According to transition-state theory on r2SCAN+rVV10, the reaction O-[C4H12NSi]* + MoO2Cl2 → O-MoOCl2(O[C4H12NSi])* at a full inhibitor layer of bis(dimethylamino)dimethylsilane (bound by SiMe2(NMe2)2 + H* → SiC4H12N* + C2H7N; 1.7 per nm²) on amorphous HfO2 with 6.7 OH per nm² (1.19 nm² cell, gas at 10 Pa) (remark: not checked against measurements; an unconfirmed saddle; one patch of a glass that a learned potential made; with estimated vibrations) has a log10 of the first-order pre-exponential factor for reaction of the adsorbed species in s⁻¹ at 400 °C of 13.2 and a common logarithm of the forward reaction rate coefficient (per second, from the adsorbed state) at 400 °C of -5.6.
At the transition-state theory on r2SCAN+rVV10 level, the reaction N-H* + Hf(OtBu)4 → N-Hf(OtBu)3* + tBuOH (Hf(OtBu)4 = tetrakis(tert-butoxo)hafnium) on TiN(111), with a full layer of NH in the places of the next N (1.47 nm² cell, gas at 10 Pa) (remark: this method missed its lab check on sticking probabilities; the saddle covers only part of the step) shows an E<sub>a</sub>(from adsorbed state, 250 °C) in the Arrhenius rate law of 0.81 eV, a log10 of the first-order pre-exponential factor for reaction of the adsorbed species in s⁻¹ at 250 °C of 10.2, a common logarithm of the forward reaction rate coefficient (per second, from the adsorbed state) at 250 °C of 2.4, a log10 of the backward rate constant (s⁻¹) at 250 °C of 9.2 and a log10 of the probability of reaction per gas-surface collision at 250 °C of -8.2.